Simulation summary

compound & symmetry & case & method & remark & result \\
\hline
(100) face of ZnCl$_2$ in the δ phase & - & reaction Zn* + 2 Cl* + HI(g) → Zn vacancy + ZnClI(g) + HCl(g) at a top Zn atom (originally bonded to 4 Cl), 1.82 nm^2 surface supercell & r2SCAN+rVV10 & this method missed its lab check on which materials etch & overall reaction energy per atom removed 2.32 eV \\
amorphous oxide with a metal composition of In:Ga:Zn = 5:1:6 & - & O atom (bonded to 1 In and 3 Zn; 3.46 Å from the defect) at an O vacancy with one H 3.7 Å away (charge -1; as H on metal; the missing O was bonded to 2 In and 2 Zn; the metals nearest to the vacant site are Zn at 1.8 Å, In at 2.0 Å, Zn at 2.3 Å, In at 2.7 Å and In at 3.4 Å) & LAK on r2SCAN geometries & such values missed their lab check; a learned potential made the glass; it may ionize in a larger cell; metals trap two of the electrons, and in HSE06 such forms are almost never as stable as charge +1 & oxygen-17 quadrupolar coupling C_Q 2.87 MHz \\
W(110)/a-SiO$_2$/W(110) MIM structure with 1.8 added oxygen atoms per nm² & - & W atom (bonded to 1 O at 2.05 Å and 10 W at 2.70 to 3.21 Å; bonded to the added O; 4.4 Å into the electrode from the electrode's other outer plane) at interstitial O (3.6 Å into the electrode from the electrode's outer plane) in a stack & LAK ΔSCF on r2SCAN geometries & atoms' shifts narrowly missed their lab check; one small model of the interface; the stack has a lower, rebuilt form & W 4f7/2 BE (vs. E$_F$, calibrated to one measured line) 31.43 eV; W 4f CLS vs. the average BE in the defect-free electrode interior 0.25 eV \\
a-GaZnO (Ga:Zn = 1:2) & - & O atom (bonded to 1 Ga and 2 Zn; 2.62 Å from the defect) at interstitial H (charge -1; as H on metal; nearest metals Ga at 1.7 Å, Zn at 1.7 Å, Ga at 2.6 Å, Zn at 2.9 Å and Zn at 3.3 Å) & LAK on r2SCAN geometries & such values missed their lab check; a learned potential made the glass; usually not the lowest form at this charge & oxygen-17 quadrupolar coupling C_Q 4.89 MHz \\
molybdenum cyclo[CCHCHCHCHCH] fragment on Mo(321) with a 7.2 C/nm² precoverage & - & cell cross-section 1.11 nm^2 & optB88-vdW//rev-vdW-DF2 & the same calculation in rev-vdW-DF2 missed its lab check on clean surfaces; the surface itself rearranges; the layer rearranges into a higher form than its reference, and a lower one may exist; an adsorbate's ring lies on the surface, and has nearly left its metal & adsorption energy difference from the bare surface (positive if weaker) -0.61 eV \\
[SiO$_2$(C$_9$H$_6$NO)(OH)]²⁻ in aqueous solution & - & tetrahedral, singlet, ligand bound by 1 phenolic O; ligand, in any protonation state: 8-hydroxyquinolinate & ωB97M-V/SMD//B3LYP-D4 with no outer waters & - & Wiberg bond order between Si and the ligand's phenolic O 0.51; Wiberg bond order between Si and the oxo ligand 1.02; Si–OH Wiberg bond index 0.62 \\
TS of the protolysis ZrF$_4$(g) + HN(CH$_3$)$_2$(g) → Zr(N(CH$_3$)$_2$)F$_3$(g) + HF(g) & - & on the singlet potential energy surface & ωB97X-D3(BJ) & - & imaginary frequency ν‡ (absolute value) 175 cm^-1; Hirshfeld charge of the first reactant fragment -0.15 e \\
4H-SiC & - & F substituting for C neighboring Mg substituting for Si, 4H polytype, charge 0, spin 1/2, on the hexagonal site of C and the quasi-cubic site of Si, about C1 symmetry, nucleus: Si with 3 C at 1.85 to 1.86 Å, with the most spin & DD-PBE0 on HSE06 geometries & this charge is never the stable one & site spin magnetisation (Voronoi-cell integration) 0.427 electrons \\
reaction TaH(NH3)Cp2* → Ta(NH3)Cp2* + H* on N-terminated ε-TaN(10-11) & - & - & harmonic transition-state theory on optB88-vdW//rev-vdW-DF2 & the same calculation in rev-vdW-DF2 missed its lab check on barriers; the barrier may be far too high, as the path may not begin at the reactant's lowest pose & 300 °C reverse rate constant per site at unit coverages, log10(k/s⁻¹) 0.2 \\
GaAs & - & B substituting for Ga neighboring Ga on the As site, charge +1, spin 1/2, about Cs symmetry, nucleus: As with 1 B at 2.14 Å and 3 Ga at 2.47 to 2.49 Å, 3.47 Å from the atom with the most spin, mean of 2 alike & HSE & probably depends on the cell's size & arsenic-75 quadrupolar coupling constant C$_Q$ 21.0 MHz; η$_Q$ 0.13; site spin magnetisation (Voronoi-cell integration) 0.010 electrons; local s-channel spin population (PAW-sphere projection) 0.001 electrons; integrated p spin density inside the atomic PAW sphere 0.006 electrons \\
amorphous Ga-Zn oxide (Ga:Zn = 1:5) & - & O atom (bonded to 4 Zn; 3.46 Å from the defect) at an O vacancy (charge +2; the missing O was bonded to 4 Zn; nearest metals Zn at 1.6 Å, Zn at 1.9 Å, Zn at 2.2 Å, Zn at 2.5 Å and Zn at 3.1 Å) & r²SCAN & not checked against measurements; a learned potential made the glass; includes a lasting rearrangement of the glass; without the cell's charged background, about 0.2 eV higher per unit of positive charge; with the core hole its sign may differ & initial-state O 1s core-level binding energy shift relative to the O average in the defect-free film -0.16 eV; change in the atom's initial-state O 1s binding energy on introducing the defect -0.70 eV \\
uncovered (111) face of platinum & - & Co atom (in C11H10Co2O5; bonded to 4 C, and to 2 Pt of the surface) of the adsorbed product of the step CCTBA → CO* + C11H10Co2O5* (CCTBA dissociates at its Co-C bond), surface coverage 0.94 nm⁻² & r2SCAN ΔSCF on r2SCAN+rVV10 geometries & its lab check passed, but had no case like this; the program warned about the relaxation's electronic state; its calibration, in a metal, may not carry over; the product may have lower forms; less sure for a transition metal in a compound & Co 2p3/2 binding energy (referenced to the Fermi level, calibrated to one measured line) 778.89 eV \\
S adatom on single-layer 1T-PtS$_2$ & - & - & rev-vdW-DF2 & the same calculation in r2SCAN+rVV10 missed its lab check on barriers & adatom migration barrier for hopping in the most favorable direction 1.287 eV \\
Ge & - & substitutional In neighboring a Li interstitial defect, at the measured lattice, charge 0, C3v symmetry, local vibrational mode: the 2nd highest of 2, 2-fold degenerate & r²SCAN & - & fractional contribution of the defect's lithium atom to the kinetic energy of the mode 0.73; fraction of the mode's kinetic energy on a Ge atom 2.56 Å from the defect's Li atom 0.06; higher of the kinetic energy distribution (KED) fractions for the 2 germanium atoms 2.57 Å from the defect's lithium 0.06; squared amplitude of the normalised mass-weighted eigenvector on a Ge atom 2.57 Å from the defect Li, smaller of 2 such values 0.06 \\
amorphous In-Zn oxide (In:Zn = 5:1) & - & O atom (bonded to 3 In at 2.06 to 2.15 Å), defect-free, quenched sample 7 & LAK on r2SCAN geometries & such values missed their lab check; a learned potential made the glass & oxygen-17 quadrupolar coupling C_Q 4.94 MHz \\
antipolar orthorhombic (Pbca) Hf0.5Zr0.5O2 with Tm on 12.5% of the cation sites and compensating vacancies on 3.12% of the O sites & - & stress-free, one quasi-random Hf14Zr14Tm4O62 cell & r2SCAN+rVV10 & - & effective number of nearest neighbors of O 3.4; average bond length l$_{av}$ of O 2.143 Å \\
Cu at the Σ5 (310)[001] symmetric tilt grain boundary in bcc W & - & one solute atom per 0.79 nm² & GGA-PBEsol & the same calculation in r2SCAN missed its lab check & lowest segregation energy, referenced to a substitutional site in bulk W (negative values favour segregation) -0.71 eV \\
H$_3$PO$_4$/H$_3$O⁺ pathway for Si–N cleavage of the SiO_xN_y model cluster Si(OSiH$_3$)(NH$_2$)$_2$-NHSiH$_3$ in water & - & associative route in 1 M pre-associated etchant with 3 extra explicit solvent waters & ωB97M-V/SMD//B3LYP-D4 & this method missed its lab check & free energy of the sixth intermediate, an adduct, with respect to the isolated reactants at 25 °C -106.2 kJ mol⁻¹; ΔG(TS7) vs. separated reactants, Si–N bond breaking, T = 25 °C -73.2 kJ mol⁻¹; Gibbs energy ΔG of the post-reactive complex relative to the reactants at infinite separation (25 °C) -117.9 kJ mol⁻¹ \\
ZrN & Fm-3m & relaxed (110)[1-10] shear, constant hydrostatic P = 8 GPa, stress and strain measured from the pressurized state & r²SCAN & past the first instability in r2SCAN & true shear stress τ at γ = 14% 29.2 GPa; true shear stress τ at γ = 17.5% 31.3 GPa; true shear stress τ at γ = 21% 31.6 GPa; true shear stress τ at γ = 24.5% 30.8 GPa \\
zinc blende GeSi & - & Ca substituting for Ge, using elemental reference phases for the atomic chemical potentials & HSE & not converged with the cell's size; not checked against measurements & formation energy at the VBM for charge state +1 3.10 eV \\
(101) surface of α-cristobalite SiO$_2$ with a single-silanol density of 4.9 nm⁻² & - & C atom (bonded to 3 H and C; one of 8 alike) of intact adsorbed Zr(OiPr)4, surface coverage 0.61 nm⁻² & r2SCAN ΔSCF on r2SCAN+rVV10 geometries & not checked against measurements; at best metastable, as a reacted form is lower & core-level C 1s binding-energy shift (relative to C bonded to 3 H and C in gaseous Zr(OiPr)4) -0.14 eV; initial-state part of the C 1s shift (relative to C bonded to 3 H and C in gaseous Zr(OiPr)4) 0.32 eV; final-state (screening) part of the C 1s shift (relative to C bonded to 3 H and C in gaseous Zr(OiPr)4) -0.46 eV \\
amorphous In-Ga-Zn oxide (In:Ga:Zn = 1:1:2) & - & O atom (neighbours Zn at 1.95 Å (which has 4 O), In at 2.12 Å (6 O), In at 2.14 Å (5 O), In at 2.29 Å (6 O)), defect-free, quenched sample 7 & r2SCAN ΔSCF & not checked against measurements; a learned potential made the glass & core-electron binding energy shift ΔCEBE of O 1s from the O mean in the defect-free film -0.27 eV \\
heavily doped InSb (F-43m) with 6.25% substitution of Sb by Bi ([Bi] = 9.0×10²⁰ cm⁻³) & - & neutral dopants in a periodic supercell, lattice constants fixed at the undoped r2SCAN+rVV10 values, without SOC & HSE06 on r2SCAN geometries & not checked against measurements & number of delocalized host-band carriers per dopant atom 0.00; computed energy gap of the pure host crystal 0.315 eV; computed occupied–unoccupied gap of the doped cell on the sampled k-grid 0.231 eV \\
bare (111) slab of bixbyite-phase In$_2$O$_3$ & - & Cl atom (in Cl3Ti; bonded to Ti, and to In of the surface) of reacted TiCl4 (split into Cl3Ti (on In and O) and Cl (on In)), surface coverage 0.56 nm⁻² & r2SCAN on r2SCAN+rVV10 geometries & other products may be lower & ground-state Bader charge of Cl -0.64 e; final-state Bader charge of Cl, including the core-hole charge 0.04 e; number of electrons gained by the adsorbate on core-hole formation from Bader analysis, which overestimates the charge transfer 0.28 \\